Computed values

* La₂CuNiO₅ in C2/c, no. 15: r2SCAN meta-GGA largest atomic moment 1.44 μB, magnetisation 0.00 T, lead of parallel spins over the best other order -27 meV per magnetic atom
* AcBiFe₂O₆ in Cm, no. 8: a study of an altermagnet's splitting in HSE06 (with r2SCAN's k-mesh correction) (remark: from a coarse k-mesh) mean altermagnetic splitting in HSE06 0.084 eV
* MoS2Cl3 in Immm: GGA-PBE computed band gap 1.05 eV
* nadorite (PbSbO₂Cl): r2SCAN+U energy of formation -1.51 eV/atom